Simulation summary

We ran r2SCAN+rVV10 on a Zn dopant on a Hf site in CdI2-type HfS2 and found that its nearest-neighbor Zn-S distance (charge state 0) is 2.28 angstrom, its zinc displacement from the lattice site in the 0 charge state is 0.96 angstrom, its nearest-neighbor Zn-S distance (charge state -2) is 2.54 angstrom and its zinc displacement from the lattice site in the -2 charge state is 0.03 angstrom. When a free pair of neutral hydrogen and sodium atoms (zero of energy at infinitely separated atoms, lowest electronic state obtained) is calculated with scalar-relativistic r2SCAN (remark: not checked against measurements), the interaction energy at a separation of 0.05 Å is 2338.2 eV, the interaction energy at a separation of 0.07 Å is 1510.2 eV, the interaction energy at a separation of 0.1 Å is 919.4 eV, the interaction energy at a separation of 0.125 Å is 656.5 eV, the interaction energy at a separation of 0.15 Å is 487.6 eV and the interaction energy at a separation of 0.2 Å is 288.9 eV. When an In atom (neighbours O at 2.09, 2.13, 2.19, 2.20, 2.23 and 2.29 Å; nearest metal Zn at 2.99 Å; 5.05 Å from the defect) at an O vacancy (charge +1; the missing O was bonded to 1 Ga and 2 Zn; nearest metals Ga at 1.9 Å, Zn at 2.1 Å, Zn at 2.5 Å, Zn at 3.2 Å and Ga at 3.3 Å) in a-InGaZnO (In:Ga:Zn = 1:1:2) is calculated with HSE06 on r2SCAN geometries (remark: a learned potential made the glass; this form is never the stable one in HSE06), the spin-up minus spin-down s-electron count in the atomic PAW sphere is 0.003 electrons, the l = 1 projected spin population in the atom's PAW augmentation sphere is 0.002 electrons and the d-orbital spin population in the atom's PAW sphere is 0.001 electrons. We ran r2SCAN ΔSCF on r2SCAN+rVV10 geometries on a surface Ru atom (bonded to 2 H and 9 Ru, and to C of the adsorbate; level with the adsorbate-free surface's top heavy atom; one of 3 alike) beside intact adsorbed CH2 on H-covered Ru(0001) (θ = 1 ML, fcc sites) (θ = 0.99 nm⁻²) (remark: a bond of the surface opens) and found that its binding energy of the Ru 3d5/2 photoemission line (zero at the Fermi level, calibrated using one measured line) is 279.91 eV, its Ru 3d5/2 binding energy shift relative to the substrate peak is -0.08 eV, its initial-state contribution to the Ru 3d5/2 core-level shift relative to the substrate peak is -0.02 eV and its final-state component of the Ru 3d5/2 CLS (referenced to the substrate line) is -0.06 eV. We ran r2SCAN-D4//ωB97X-D3(BJ) on the dissociative attachment process e + RuCl4 → Cl + RuCl3⁻ in the gas phase (remark: not checked against measurements; a ground state's spin is unsure) and found that its minimum energy thermochemically required for the reaction at 0 K is -0.76 eV. When the gas-phase reaction Al(CH3)3 + Si(OH)3(Si(OH)3) → Al(Si(OH)3)(CH3)2 + Si(OH)3(CH3) (second reactant: a molecular model of an oxygen vacancy, which is an Si-Si bond; surface modeled: silica) is calculated with transition-state theory with Eckart tunneling on ωB97M-V//ωB97X-D3(BJ) (remark: not checked against measurements; the pair has a much lower bound form, so the molecule may stay on the site instead; another of the model's groups binds in the highest saddle, which may lie too low), the log10 of the per-collision reaction probability at 100 °C in the high-pressure limit is -13.5, the log10 of the per-collision reaction probability at 200 °C in the high-pressure limit is -12.1, the log10 of the per-collision reaction probability at 300 °C in the high-pressure limit is -11.2 and the log10 of the per-collision reaction probability at 400 °C in the high-pressure limit is -10.6. We ran DD-PBE0 on HSE06 geometries on a Si vacancy in 4H-SiC (4H polytype, charge -3, spin 1/2, on the quasi-cubic site of Si, about Cs symmetry, nucleus: C with 4 Si at 1.88 to 1.90 Å, 2.99 Å from the atom with the most spin, mean of 2 alike) and found that its isotropic ¹³C hyperfine coupling constant is 4.17 MHz, its ¹³C anisotropic hyperfine parameter b (A∥ = a + 2b) is 1.31 MHz and its Voronoi spin population of the atom is 0.009 electrons. We ran r2SCAN with semicore states on an O atom (bonded to 2 Ga at 1.77 to 1.78 Å) in non-crystalline InGaZnO4 formed by cooling at 270 kelvin per picosecond (pristine, quenched model 3) (remark: such values missed their lab check; a learned potential made the glass) and found that its C_Q(¹⁷O) is -6.85 MHz. We ran DD-r2SCAN on a Pt dopant on a Hf site in ordered Hf0.5Zr0.5O2 (Pc) (total magnetization (μB): 0 for q = 0, 1 for q = -1) and found that its acceptor ionization energy (0/1-) is 3.13 eV and its (0/1-) level's depth below the conduction band minimum is 3.20 eV. When the reaction InCl2(OH)⁺(g) → InCl2⁺(g) + OH(g) is calculated with ωB97M-V//ωB97X-D3(BJ) (remark: not checked against measurements), the dissociation energy at 0 K is 0.95 eV. When MoCl5 adsorbed on a full inhibitor layer of acetylacetone (enol) (bound by Hacac + OH* → C5H7O2* + H2O; 3.1 per nm²) on a-Ta2O5 with a surface OH coverage of 4.7 per nm² (1.27 nm² periodic slab model) is calculated with transition-state theory on HSE06-D3(BJ)//r2SCAN+rVV10 (remark: not checked against measurements; one patch of a glass that a learned potential made; the slab has a lower form; with estimated vibrations), the Arrhenius activation energy for molecular desorption (400 °C) is 0.96 eV, the log10(k_des/s⁻¹) for molecular desorption at 250 °C is 7.7, the log10(k_des/s⁻¹) for molecular desorption at 400 °C is 9.8 and the log10(k_des/s⁻¹) for molecular desorption at 550 °C is 11.0. We ran HSE06 on r2SCAN+rVV10 geometries on Ca and Hf co-doped wurtzite GaN (8.33% and 8.33% of cation sites, respectively) ((0001) thin film under +2% biaxial strain, one quasirandom Ga40Ca4Hf4N48 supercell) (remark: this method missed its lab check) and found that its calculated band-gap energy (counting any defect levels) is 2.75 eV. We ran DFT-r2SCAN on interstitial O in amorphous In-Ga-Zn oxide (In:Ga:Zn = 1:3:2) (at a site where it rests at charge 0 as a peroxide ion, with O bonded to Ga at 1.87 Å, Zn at 2.06 Å, Zn at 2.44 Å, and O bonded to Zn at 1.94 Å, Zn at 1.99 Å, Fermi level at the conduction band minimum, against ½O2) (remark: a learned potential made the glass; not checked against measurements, and a related check on crystals missed; one site in one model) and found that its ΔE_f (charge 0) is 0.90 eV and its ΔE_f (charge -2) is -0.91 eV. We ran RPBE ΔSCF on r2SCAN+rVV10 geometries on a C atom (bonded to H and 2 C, and to 2 Mo of the surface) of intact adsorbed (benzene)(1,3-cyclohexadiene)ruthenium on Mo(110), with half a layer of O in threefold hollows (2×1) (coverage 0.89 per nm²) (remark: its lab check passed, but had no case like this; partly dissociated, with a bond stretched by over 18%; at best metastable, as a reacted form is lower) and found that its binding energy of the C 1s photoemission line (zero at the Fermi level, calibrated using one measured line) is 284.11 eV. We ran optB88-vdW//rev-vdW-DF2 on the reaction CH3CHCHC(CH3)O* → CH3CCHC(CH3)O* + H* on Al/Ni-terminated NiAl(110) (remark: not checked against measurements) and found that its reaction energy with each species adsorbed separately is 0.33 eV. When the reaction Ru(tmm)(CO)3 → Ru(tmm)(CO)2* + CO (Ru(tmm)(CO)3 = tricarbonyl(trimethylenemethane)ruthenium) at a full inhibitor layer of butanethiol (bound by BuSH + OH* → C4H9S* + H2O; 3.8 per nm²) on disordered RuO2 on Ru(0001) with an OH density of 3.8 nm⁻² (ruthenium native-oxide model) (1.57 nm² periodic slab model) is calculated with rev-vdW-DF2//r2SCAN+rVV10 (remark: not checked against measurements; its electronic state is in doubt; one patch of a glass that a learned potential made; other bonds change too), the energy of the separated products relative to the separated reactants is 2.05 eV. We ran optB88-vdW//rev-vdW-DF2 on *SiCl2N(CH3)2 → *SiClN(CH3)2 + *Cl on NbSi2(10-12) (Si-terminated) (remark: the same calculation in rev-vdW-DF2 missed its lab check) and found that its activation barrier relative to the adsorbed reactant is 0.56 eV. We ran r2SCAN+rVV10 on a free-standing (100) film of 8 cation layers cut from tetragonal (P42/nmc) ZrO2 (indexed on a 3.6 × 3.6 × 5.2 Å cell, with 1 × (O replaced by NH) on each face per 37 Å² cell) (remark: not checked against measurements; it may have no barrier to the lower form; only metastable) and found that its layer-averaged bond length for cation layer 1 (layer 1 outermost, both faces averaged) is 2.131 angstrom, its layer-averaged bond length for cation layer 2 (layer 1 outermost, both faces averaged) is 2.155 angstrom, its layer-averaged bond length for cation layer 3 (layer 1 outermost, both faces averaged) is 2.187 angstrom and its layer-averaged bond length for cation layer 4 (layer 1 outermost, both faces averaged) is 2.171 angstrom. We ran r2SCAN+rVV10//rev-vdW-DF2 on solid Ir(nbd)(C5H5) (hypothetical molecular solid isotypic with the cobalt analogue, ordered approximant of a disordered crystal, C2/c, Z(primitive) = 8) (remark: the same calculation in rev-vdW-DF2 missed its lab check on differences between like compounds) and found that its ΔE_sub (static, no vibrations) is 101.1 kJ mol⁻¹ and its ΔH_sub(298 K) estimated as ΔE_static − 2RT is 96.2 kJ mol⁻¹. When an M-phase (P21/c) HfO2 (-101) film with 8 layers of metal ions and vacuum on both sides (clean film held at +3% biaxial lattice strain) is calculated with PBEsol on r2SCAN+rVV10 geometries (remark: not checked against measurements), the surface energy per unit area (mean of both faces, relative to the equally strained crystal) is 1.33 J m⁻², the relative energy (unstrained monoclinic P21/c bulk taken as zero) is 456.1 meV per cation, the energy of the corresponding bulk at the same strain with respect to unstrained monoclinic (P21/c) bulk is 75.0 meV per cation and the magnitude of the vacuum-level offset between the two faces is 0.00 eV. We ran LAK on r2SCAN geometries on an O atom (bonded to 1 In, 1 Ga and 1 Zn at 1.95 to 2.10 Å) in a-InGaZnO (In:Ga:Zn = 4:2:3) (pristine, quenched model 2) (remark: such values missed their lab check; a learned potential made the glass) and found that its C_Q(¹⁷O) is 4.81 MHz. We ran DFT-r2SCAN on fcc Rh Σ3(111)[1-10] symmetrical tilt grain boundary with Cu solute (in the boundary plane on an Rh site, 1 solute per 0.75 nm²) (remark: this method missed its lab check) and found that its ΔE_seg (bulk Rh substitutional reference, negative = exothermic segregation) is -0.11 eV. When the second intermediate in the aqueous cleavage of the Si-N bond of Si(OH)3-NHSiH3 (a cluster model of silicon nitride) by F⁻ (3 further explicit waters, etchant at 1 mol/L, associative path; at this point: adduct) is calculated with ωB97M-V/SMD//B3LYP-D4, the Si-N Wiberg bond order (bond to the leaving group) is 0.38, the IAO partial charge of the central Si is 1.89 e, the net atomic charge of the leaving N from IAO population analysis is -0.96 e and the Si–F Wiberg index for the newly created bond is 0.50. We ran HSE06-D3//r2SCAN+rVV10 on HfCl4 adsorbed on bare Si0.5Ge0.5(100), with buckled dimers (p(2×2)) (coverage 0.82 per nm², intact) (remark: the same calculation in r2SCAN+rVV10 missed its lab check; one random arrangement of the alloy) and found that its E_ads (negative for stable adsorption) is -1.65 eV.